DFT results

With vdW-DF-cx, we obtain for Ir2RhP3I5Cl [Cm] (remark: doubtful: it includes the strain energy of another functional's geometry) an energy of mixing from Rh3P3I5Cl and Ir3P3I5Cl in the P31m structure of -1.657 meV/atom.